Simulation summary

crystal  symmetry  system  method  remark  result
tetragonal Co2Si2Zr  I4/mmm, #139  J ∥ [1-10] on (111), single crystal, Fuchs-Sondheimer-type diffuse surfaces with p = 0  r²SCAN + a Boltzmann size-effect model  not checked against measurements; its bulk resistivity comes from a calculation that missed its lab check  electrical resistivity at T = 295 K for a square cross-section interconnect line with 5 nm width 51.0 μΩ cm; electrical resistivity at T = 295 K for a square cross-section interconnect line with 10 nm width 34.5 μΩ cm; electrical resistivity at T = 295 K for a square cross-section interconnect line with 20 nm width 25.7 μΩ cm
Cu2HfIn  Fm-3m  (111) top surface, current in that plane and perpendicular to [10-1], single crystal with fully diffuse surfaces  r²SCAN + a Boltzmann size-effect model  not checked against measurements; its bulk resistivity comes from a calculation that missed its lab check  electrical resistivity at T = 295 K for a square cross-section interconnect line with 5 nm width 38.4 μΩ cm; electrical resistivity at T = 295 K for a square cross-section interconnect line with 10 nm width 25.2 μΩ cm; electrical resistivity at T = 295 K for a square cross-section interconnect line with 20 nm width 18.6 μΩ cm
tetragonal B2Ta3  P4/mbm, #127  monocrystalline with (110) top facet, current flow in the plane of that facet and normal to [001], zero surface specularity  r²SCAN + a Boltzmann size-effect model  not checked against measurements; its bulk resistivity comes from a calculation that missed its lab check  electrical resistivity at T = 295 K for a square cross-section interconnect line with 5 nm width 50.7 μΩ cm; electrical resistivity at T = 295 K for a square cross-section interconnect line with 10 nm width 30.9 μΩ cm; electrical resistivity at T = 295 K for a square cross-section interconnect line with 20 nm width 20.7 μΩ cm
Cu3Au-type Ir3V  -  J ∥ [10-1] on (111), single crystal, Fuchs-Sondheimer-type diffuse surfaces with p = 0  r²SCAN + a Boltzmann size-effect model  not checked against measurements; its bulk resistivity comes from a calculation that missed its lab check  electrical resistivity at T = 295 K for a square cross-section interconnect line with 5 nm width 33.5 μΩ cm; electrical resistivity at T = 295 K for a square cross-section interconnect line with 10 nm width 22.0 μΩ cm; electrical resistivity at T = 295 K for a square cross-section interconnect line with 20 nm width 16.2 μΩ cm
orthorhombic ScGe (scandium monogermanide)  Cmcm, #63  monocrystalline with (100) top facet, current flow in the plane of that facet and normal to [001], zero surface specularity  r²SCAN + a Boltzmann size-effect model  not checked against measurements; its bulk resistivity comes from a calculation that missed its lab check  electrical resistivity at T = 295 K for a square cross-section interconnect line with 5 nm width 111 μΩ cm; electrical resistivity at T = 295 K for a square cross-section interconnect line with 10 nm width 69.7 μΩ cm; electrical resistivity at T = 295 K for a square cross-section interconnect line with 20 nm width 49.8 μΩ cm
orthorhombic RuScSi  Pnma, #62  monocrystalline with (111) top facet, current flow in the plane of that facet and normal to [1-10], zero surface specularity  r²SCAN + a Boltzmann size-effect model  not checked against measurements; its bulk resistivity comes from a calculation that missed its lab check  electrical resistivity at T = 295 K for a square cross-section interconnect line with 5 nm width 92.8 μΩ cm; electrical resistivity at T = 295 K for a square cross-section interconnect line with 10 nm width 80.3 μΩ cm; electrical resistivity at T = 295 K for a square cross-section interconnect line with 20 nm width 74.4 μΩ cm
fluorite-type cobalt disilicide  Fm-3m, #225  grain-boundary-free, perfectly rough surfaces (p = 0), orientationally averaged  PBEsol + a Boltzmann size-effect model  not checked against measurements; its bulk resistivity comes from a calculation that missed its lab check  electrical resistivity at T = 295 K for a square cross-section interconnect line with 5 nm width 27.0 μΩ cm; electrical resistivity at T = 295 K for a square cross-section interconnect line with 10 nm width 17.8 μΩ cm; electrical resistivity at T = 295 K for a square cross-section interconnect line with 20 nm width 13.2 μΩ cm; electrical resistivity at T = 295 K for a square cross-section interconnect line with 50 nm width 10.5 μΩ cm
Li2RhAl  F-43m  (110) top surface, current along [1-10], single crystal with fully diffuse surfaces  r²SCAN + a Boltzmann size-effect model  not checked against measurements; its bulk resistivity comes from a calculation that missed its lab check  electrical resistivity at T = 295 K for a square cross-section interconnect line with 5 nm width 25.0 μΩ cm; electrical resistivity at T = 295 K for a square cross-section interconnect line with 10 nm width 16.2 μΩ cm; electrical resistivity at T = 295 K for a square cross-section interconnect line with 20 nm width 11.6 μΩ cm
LaPd2Si2  I4/mmm  (100) top surface, current along [010], single crystal with fully diffuse surfaces  r²SCAN + a Boltzmann size-effect model  not checked against measurements; its bulk resistivity comes from a calculation that missed its lab check  electrical resistivity at T = 295 K for a square cross-section interconnect line with 5 nm width 59.4 μΩ cm; electrical resistivity at T = 295 K for a square cross-section interconnect line with 10 nm width 42.1 μΩ cm; electrical resistivity at T = 295 K for a square cross-section interconnect line with 20 nm width 33.3 μΩ cm
β-brass (CuZn)  Pm-3m, #221  grain-boundary-free, perfectly rough surfaces (p = 0), orientationally averaged  PBEsol + a Boltzmann size-effect model  not checked against measurements; its bulk resistivity comes from a calculation that missed its lab check  electrical resistivity at T = 295 K for a square cross-section interconnect line with 5 nm width 18.0 μΩ cm; electrical resistivity at T = 295 K for a square cross-section interconnect line with 10 nm width 11.0 μΩ cm; electrical resistivity at T = 295 K for a square cross-section interconnect line with 20 nm width 7.51 μΩ cm; electrical resistivity at T = 295 K for a square cross-section interconnect line with 50 nm width 5.41 μΩ cm
LuNi2Ge2  I4/mmm  averaged over orientations, single crystal with fully diffuse surfaces  r²SCAN + spin-orbit coupling + a Boltzmann size-effect model  not checked against measurements; its bulk resistivity comes from a calculation that missed its lab check  electrical resistivity at T = 295 K for a square cross-section interconnect line with 5 nm width 49.3 μΩ cm; electrical resistivity at T = 295 K for a square cross-section interconnect line with 10 nm width 37.4 μΩ cm; electrical resistivity at T = 295 K for a square cross-section interconnect line with 20 nm width 31.4 μΩ cm; electrical resistivity at T = 295 K for a square cross-section interconnect line with 50 nm width 27.9 μΩ cm
tetragonal CaCo2Si2  I4/mmm, #139  monocrystalline with (100) top facet, current flow in the plane of that facet and normal to [010], zero surface specularity  r²SCAN + a Boltzmann size-effect model  not checked against measurements; its bulk resistivity comes from a calculation that missed its lab check  electrical resistivity at T = 295 K for a square cross-section interconnect line with 5 nm width 28.4 μΩ cm; electrical resistivity at T = 295 K for a square cross-section interconnect line with 10 nm width 18.4 μΩ cm; electrical resistivity at T = 295 K for a square cross-section interconnect line with 20 nm width 13.2 μΩ cm
CrB-type tungsten monoboride  -  monocrystalline with (101) top facet, current flow in the plane of that facet and normal to [10-1], zero surface specularity  r²SCAN + a Boltzmann size-effect model  not checked against measurements; its bulk resistivity comes from a calculation that missed its lab check  electrical resistivity at T = 295 K for a square cross-section interconnect line with 5 nm width 28.0 μΩ cm; electrical resistivity at T = 295 K for a square cross-section interconnect line with 10 nm width 19.8 μΩ cm; electrical resistivity at T = 295 K for a square cross-section interconnect line with 20 nm width 15.8 μΩ cm
tetragonal CaCu2Ge2  I4/mmm, #139  J ∥ [1-10] on (111), single crystal, Fuchs-Sondheimer-type diffuse surfaces with p = 0  r²SCAN + a Boltzmann size-effect model  not checked against measurements; its bulk resistivity comes from a calculation that missed its lab check  electrical resistivity at T = 295 K for a square cross-section interconnect line with 5 nm width 40.1 μΩ cm; electrical resistivity at T = 295 K for a square cross-section interconnect line with 10 nm width 25.8 μΩ cm; electrical resistivity at T = 295 K for a square cross-section interconnect line with 20 nm width 18.6 μΩ cm
CsCl-type AgLi  -  monocrystalline with (110) top facet, current flow in the plane of that facet and normal to [001], zero surface specularity  r²SCAN + a Boltzmann size-effect model  not checked against measurements; its bulk resistivity comes from a calculation that missed its lab check  electrical resistivity at T = 295 K for a square cross-section interconnect line with 5 nm width 30.6 μΩ cm; electrical resistivity at T = 295 K for a square cross-section interconnect line with 10 nm width 18.8 μΩ cm; electrical resistivity at T = 295 K for a square cross-section interconnect line with 20 nm width 12.8 μΩ cm
D019 Ir3Mo  -  J ∥ [-12-10] on (10-11), single crystal, Fuchs-Sondheimer-type diffuse surfaces with p = 0  r²SCAN + a Boltzmann size-effect model  not checked against measurements; its bulk resistivity comes from a calculation that missed its lab check  electrical resistivity at T = 295 K for a square cross-section interconnect line with 5 nm width 31.8 μΩ cm; electrical resistivity at T = 295 K for a square cross-section interconnect line with 10 nm width 23.4 μΩ cm; electrical resistivity at T = 295 K for a square cross-section interconnect line with 20 nm width 19.1 μΩ cm